Compound, Space group, Functional, Position of the reflectivity dip [nm], Reflectivity at the dip wavelength [%]
FeCo4Zn, Cmmm, r2SCAN, 460, 53